Computed values

We ran PBEsol on Ga3AlN2P2 (Cmm2, orthorhombic) (biaxially strained by +3.6% in the (001) plane) (remark: without LO-TO splitting) and found that its highest Γ-point phonon frequency is 508 cm⁻¹.